DFT results

formula; symmetry; case; method; remark; result
the reaction cyclo[C(CH3)CH2CH2CH2CH2]* → cyclo[C(CH3)CH2CH2CH2CH]* + H* on Pt(111); -; -; optB88-vdW//rev-vdW-DF2; the same calculation in rev-vdW-DF2 missed its lab check; activation barrier from the adsorbed reactant 0.62 eV
surface reaction SiHBr₂(ads) → SiBr₂(ads) + H(ads) on C49-TiSi₂(021) with Si termination (lattice parameters a < c < b); -; -; harmonic transition-state theory on RPBE//rev-vdW-DF2; -; "log10 of the forward rate constant in s⁻¹ (200 °C) 8.7; log10 of the forward rate constant in s⁻¹ (300 °C) 9.5; log10 of the forward rate constant in s⁻¹ (400 °C) 10.0; log10 of the backward rate constant in s⁻¹ (300 °C, per site at unit coverages) 6.5"
cubic AsB; F4̄3m; interstitial titanium, with the pure elements as reservoirs; r2SCAN with HSE06 band edges; "a lower state may be missing; not checked against measurements"; "formation energy with Fermi level in mid gap 3.69 eV; most stable charge with Fermi level in mid gap 1 e"
an isolated pair of neutral Co and Ta atoms; -; lowest electronic state found, relative to the separate atoms; scalar-relativistic Hartree-Fock; "not checked against measurements; lacks spin-orbit coupling, which matters here"; "interaction energy (1.6 Å apart) 10.61 eV; interaction energy (1.8 Å apart) 5.546 eV; interaction energy (2 Å apart) 2.740 eV"
aqueous [Zr(OH)₂(H₂O)₆]²⁺ ion; -; dodecahedral, singlet; B3LYP-D4/C-PCM with no outer waters; -; highest harmonic wavenumber 3824 cm-1
underdense amorphous InGaZnO₄ of density 5.53 g/cm³; -; "Zn atom (bonded to 4 O; to 5 O without the defect; 2.60 Å from the defect) at interstitial H (charge +1; as a hydroxyl; nearest metals In at 2.5 Å, Zn at 2.6 Å, In at 2.6 Å, Zn at 2.7 Å and Ga at 2.9 Å)"; r2SCAN meta-GGA; "not checked against measurements; a learned potential made the glass; includes a lasting rearrangement of the glass; without the cell's charged background, about 0.2 eV higher per unit of positive charge; with the core hole its sign may differ"; "initial-state Zn 1s binding-energy shift (relative to its element's mean in the defect-free film) 0.23 eV; initial-state Zn 1s binding-energy shift (relative to the same atom without the defect) 0.15 eV"
bond-scission step CH₃C(O)₂CHC(CH₃)O(a) → acac(a) + O(a) on the Mo(111) slab; -; acac: acetylacetonate; RPBE//rev-vdW-DF2; not checked against measurements; reaction energy (each species adsorbed separately) -0.61 eV
antipolar Pbca-ZrO₂ with 6.25% of the host cations replaced by scandium and 1.56% of the oxygen sites left vacant to compensate; -; clamped to the polar phase's (111) plane at +1% biaxial strain, in its own lowest orientation, one quasi-random Zr30Sc2O63 cell; r2SCAN+rVV10; -; "volume per cation site 34.12 Å³; mean in-plane stress (positive if tensile) 4.2 GPa"
a-InGaZnO (In:Ga:Zn = 10:1:1); -; "In atom (with a share of the trapped electrons; neighbours O at 2.12, 2.16, 2.16 and 2.16 Å; nearest metal Ga at 2.81 Å; 5.45 Å from the defect) at interstitial H (charge -1; as a hydroxyl; nearest metals In at 2.6 Å, Ga at 2.7 Å, In at 2.7 Å, In at 2.7 Å and In at 2.8 Å)"; LAK on r2SCAN geometries; "such values missed their lab check, which had only other elements; a learned potential made the glass; it may ionize in a larger cell; metals trap two of the electrons, and in HSE06 such forms are almost never as stable as charge +1"; "quadrupole coupling C_Q of ¹¹⁵In -141 MHz; field-gradient asymmetry η 0.57"
two-atom system of uncharged N and Se in free space; -; lowest electronic state found, relative to the separate atoms; scalar-relativistic ωB97M-V; not checked against measurements; "interaction energy (0.125 Å apart) 11205.2 eV; interaction energy (0.15 Å apart) 8063.1 eV; interaction energy (0.2 Å apart) 4612.3 eV; interaction energy (0.25 Å apart) 2938.6 eV; interaction energy (0.3 Å apart) 2001.1 eV; interaction energy (0.35 Å apart) 1368.8 eV"
reaction Ru(PhEt)(chd)(g) → Ru(s) + 5/6 cyclo[C(CHCH2)CHCHCHCHCH](g) + C6H6(g) + 4/3 CH4(g); -; PhEt: ethylbenzene, chd: 1,3-cyclohexadiene; CCSD(T) with measured sublimation enthalpies; -; reaction enthalpy at 298 K -0.79 eV
4H-SiC(0001̄) (rest of the surface covered with H); -; "reaction SiH2Cl* + H* → SiH2* + HCl(g) (elimination from an adsorbed fragment; the group's Cl leaves with the other site's H, and its Si atom bonds to that site) at two neighbouring top atoms (C-SiH2Cl and C-H), 0.98 nm² cell"; HSE06-D3(BJ)//r2SCAN+rVV10 with a CCSD(T) cluster correction; not checked against measurements; "reaction energy (to the separated products) 2.93 eV; reaction energy (to the adsorbed products, before desorption) 2.66 eV; desorption energy of the gaseous product 0.28 eV"
gaseous AlF3(PMe3); -; -; PBE0-D3(BJ); -; "dipole moment 7.65 D; HOMO energy -8.52 eV; calculated HOMO-LUMO gap 7.91 eV; zero-point energy 321.1 kJ/mol; standard entropy at 298 K 446 J/(mol K); harmonic wavenumber of the strongest infrared band 860 cm-1"
Si(100)-(2×1):H (one H on each dimer atom) with 0.8 H per nm² replaced by F; -; reaction H(surface) + HF(g) → F(surface) + H2(g), 1.18 nm² cell; r2SCAN+rVV10; this method missed its lab check on metals; mean reaction energy (from zero up to this coverage) -1.02 eV
splitting of Si(CH₃)₃–OSiH₃ (a cluster mimicking low-k organosilica) at the Si–O bond by F⁻ in water; -; 3 further explicit waters, etchant at 1 mol/L, associative path; ωB97M-V/SMD//B3LYP-D4; this method missed its lab check; "Gibbs energy barrier at 25 °C (largest rise from the reactants or any minimum reached first) 85.9 kJ/mol; log10 of the Eyring rate per bond in s⁻¹ (25 °C, 1 mol/L of etchant) -2.3; log10 of the second-order Eyring rate constant per bond in L mol⁻¹ s⁻¹ (25 °C, dilute limit) -2.3"
the product complex of the gas-phase reaction Si(CH3)2(N(CH3)2)2 + HOSiH2OSiH2OH → Si(CH3)2(N(CH3)2)(OSiH2OSiH2OH) + HN(CH3)2; -; "singlet; second reactant: a molecular model of a pair of neighbouring silanols; surface modeled: silica"; r2SCAN-D4//ωB97X-D3(BJ); not checked against measurements; enthalpy at 298 K relative to the separated reactants -137.4 kJ/mol
e + SbCl₂(NCO) → Cl + SbCl(NCO)+ + 2e (dissociative ionization, gas phase); -; -; B2GP-PLYP-D3(BJ)//ωB97X-D3(BJ); not checked against measurements; thermochemical threshold energy at 0 K 11.45 eV
bare NiSi(010), in the setting Pnma, whose b is the shortest axis; -; O atom (bonded to 2 Si of the surface) of reacted N2O (split into N2 (on Ni) and O (on Si)), coverage 0.89 per nm²; r2SCAN ΔSCF on r2SCAN+rVV10 geometries; "its lab check passed, but had no case like this; the thin slab distorts; the surface is metastable, as it has a lower form; other products may be lower"; core-level O 1s binding energy (from the Fermi level, calibrated to one measured line) 530.45 eV
Rh₂Si; Pnma; (001) face, outer planes as cut: Si/Rh/Rh/Si at depths of 0.0/0.3/1.3/1.6 Å, axes: 5.5 × 3.9 × 7.4 Å; optB88-vdW//rev-vdW-DF2; not checked against measurements; work function 4.9 eV
shorted metal-ferroelectric-metal structure of Pca2_1 ZrO₂(001) with Ti(0001) as top and bottom electrodes; -; 8 cation planes thick, hcp Ti strained to fit the film, abrupt single-domain model, polarization counted from cubic fluorite; r2SCAN+rVV10; "not checked against measurements; the film became distorted at an interface"; out-of-plane electric field in the film (negative if it opposes the polarization) -0.5 MV/cm
a-InGaZnO (In:Ga:Zn = 1:4:1); -; "O atom (bonded to 3 Ga; 3.35 Å from the defect) at an O vacancy (charge +2; the missing O was bonded to 3 Ga; nearest metals Ga at 2.0 Å, Ga at 2.1 Å, Ga at 2.2 Å, Ga at 2.9 Å and Ga at 3.5 Å)"; r2SCAN meta-GGA; "not checked against measurements; a learned potential made the glass; includes a lasting rearrangement of the glass; without the cell's charged background, about 0.2 eV higher per unit of positive charge; with the core hole its sign may differ"; "initial-state O 1s binding-energy shift (relative to its element's mean in the defect-free film) 0.48 eV; initial-state O 1s binding-energy shift (relative to the same atom without the defect) 0.28 eV"
unsupported (100) nanosheet comprising 6 cationic layers of orthorhombic Pca21-HfO₂; -; polar axis c, with 2 × (O replaced by NH) on each face per 25 Å² cell; r2SCAN+rVV10; "not checked against measurements; sensitive to the arrangement of H"; "magnitude of the difference between its faces' vacuum levels 0.00 eV; change in ionisation energy from the bare film (from the bulk band edge, mean of both faces) -2.13 eV"
a single Ir adatom at a B step (with a triangular microfacet), with Mn in every second site of its edge, of Ir(111); -; -; DFT (PBEsol); "the adatom is metastable, as it's lower once it enters or rearranges the surface; the added element's arrangement is assumed"; energy at the step's foot relative to the terrace -1.075 eV
O in-diffusion saddle point for the Al termination of RuAl(100); -; 1.4 O atoms/nm², between its most stable site up to 2.15 Å deep and that 2.15 to 4.3 Å deep; rev-vdW-DF2; -; "height of O above the clean surface's top atoms -1.56 Å; distance from O to the nearest Al 1.77 Å; distance from O to the nearest Ru 1.98 Å; Bader charge of O -1.42 e"
AlMe3 adsorbed on fluorinated β-Ga2O3(010), with 2.9 terminal F and 8.7 bridging F per nm²; -; coverage 0.73 per nm², reacted: split into AlC2H6 (on F) and CH3 (on Ga), 1 Al-C bond opened; ωB97M-V//r2SCAN+rVV10; "not checked against measurements; counts from the monomer, though the vapour can be largely dimers; the surface is metastable, as it has a lower form; other products may be lower"; reactive adsorption energy from the gas (negative if exothermic) -3.58 eV
α-cristobalite SiO2(101) with 4.9 Si-CH3 per nm²; -; etch step (*O)3Si(CH3) + H2O(g) → (*O)2Si(CH3)(OH) + *OH (H2O breaking the Si-O back bond), 1.63 nm² cell; transition-state theory on HSE06-D3(BJ)//r2SCAN+rVV10; "r2SCAN+rVV10 missed its lab check on barriers; a lower path may exist"; "log10 of the rate of crossing the barrier in s⁻¹ (from the gas at 1 Torr, per free site, 25 °C) -24.3; log10 of the rate of crossing the barrier in s⁻¹ (from the gas at 1 Torr, per free site, 250 °C) -13.2; log10 of the rate of crossing the barrier in s⁻¹ (from the gas at 1 Torr, per free site, 600 °C) -7.1; log10 of the rate constant of crossing the barrier in s⁻¹ (from the adsorbed state, 25 °C) -18.8; log10 of the rate constant of crossing the barrier in s⁻¹ (from the adsorbed state, 250 °C) -5.8; log10 of the rate constant of crossing the barrier in s⁻¹ (from the adsorbed state, 600 °C) 1.1"
SiH₂CH₃ on Co/Si-terminated CoSi₂(110); -; -; optB88-vdW//rev-vdW-DF2; the same calculation in rev-vdW-DF2 missed its lab check; formation energy (against CH4(g), SiH4(g) and H2(g)) -0.82 eV
an isolated pair of neutral Ga and Pt atoms; -; lowest electronic state found, positive if the Pt end is positive; scalar-relativistic r2SCAN; -; "dipole moment (0.8 Å apart) -1.19 D; dipole moment (0.9 Å apart) -0.70 D; dipole moment (1 Å apart) -0.25 D; dipole moment (1.1 Å apart) -1.35 D; dipole moment (1.2 Å apart) -0.97 D; dipole moment (1.3 Å apart) -0.90 D"
OH- and NH-terminated β-Si₃N₄(0001) (6.0 OH/nm², 6.0 NH/nm²); -; reaction N-H* + Ru(EtCp)(NC4H4) → N-Ru(EtCp)* + pyrrole (Ru(EtCp)(NC4H4) = (ethylcyclopentadienyl)(pyrrolyl)ruthenium), 1.50 nm² cell, gas at 10 Pa; transition-state theory on optB88-vdW//r2SCAN+rVV10; "r2SCAN+rVV10 missed its lab check on sticking probabilities; a higher saddle may lie on the way; other bonds change too; the saddle may be that of another motion; the slab has a lower form; with estimated vibrations"; log10 of the rate constant of the reaction from the adsorbed state in s⁻¹ (250 °C) 0.8
zincblende Ge₀.₅Si₀.₅; -; cadmium substituting for silicon; r2SCAN meta-GGA; this charge state isn't settled; Bader charge of the Cd atom (defect charge 0) 0.15 e
a-InGaZnO (In:Ga:Zn = 4:2:3); -; O atom (bonded to 2 In, 1 Ga and 1 Zn at 1.93 to 2.26 Å), defect-free, quenched sample 2; HSE06 on r2SCAN geometries; "such values missed their lab check; a learned potential made the glass"; quadrupole coupling C_Q of ¹⁷O 2.79 MHz
gas-phase dissociation nPrCOOH → CH3CH2CH2CO + OH; -; parent molecule: butyric acid; ωB97M-V//ωB97X-D3(BJ); not checked against measurements; bond dissociation energy at 0 K 4.65 eV